DFT results

Within PET-OMat-S (machine-learned potential), Au$_{2}$In$_{3}$CuNi$_{6}$ in Pmm2, #25 (remark: doubtful: the cell and its end members may not have kept one structure) is found to have an E$_{mix}$ (ref. Ni$_{6}$CuIn$_{5}$ and Ni$_{6}$CuAu$_{5}$, both Pmm2) of -9.064 meV atom⁻¹.

Au$_{4}$InCuNi$_{6}$ in Pmm2, #25 was studied in PBEsol (remark: doubtful: the cell and its end members may not have kept one structure), where its E$_{mix}$ (ref. Ni$_{6}$CuIn$_{5}$ and Ni$_{6}$CuAu$_{5}$, both Pmm2) equals -35.34 meV atom⁻¹.

Within LDA, Ni6CuIn2Au3 in Pmm2 (remark: doubtful: it includes the strain energy of another functional's geometry) is found to have an E$_{mix}$ (ref. Ni$_{6}$CuIn$_{5}$ and Ni$_{6}$CuAu$_{5}$, both Pmm2) of -36.62 meV atom⁻¹.